Formula; Space group; Method; Remark; Excess enthalpy over a mechanical mixture of R3̄ Cs₃RhF₆ and R3̄ Rb₃RhF₆ [meV atom⁻¹]
CsRb2RhF6; R-3; HSE06; doubtful: it includes the strain energy of another functional's geometry; 14.53